Computed values

| formula | symmetry | functional | result |
|---|---|---|---|
| CeCo2Ni3 | Cmmm, No. 65 | r²SCAN | magnetic moment 0.53 Bohr magnetons per atom |
| BaFeO2 | C2/c, No. 15 | r2SCAN+U | calculated band gap 2.40 eV |
| LaRh2Ga3 | P6/mmm, No. 191 | r²SCAN | magnetic moment 0.00 Bohr magnetons per atom |
| RbPaSe3 | Pnma | r²SCAN | heat of formation -1.62 eV atom⁻¹ |